DFT results

Formula	System	Functional	Remark	Total energy referenced to the bulk rutile structure (space group P42/mnm) [meV per cation]	Energy of the parent bulk crystal relative to bulk rutile (P42/mnm) [meV per cation]
unsupported (110) nanosheet of 3 cation layers taken from the Pbcn polymorph of TiO₂ (isostructural with α-PbO₂)	clean slab, indexed to a 4.5 × 5.5 × 4.9 Å bulk cell	PBEsol on r2SCAN+rVV10 geometries	not checked against measurements; these methods wrongly put other TiO2 phases below rutile	332.7	-23.0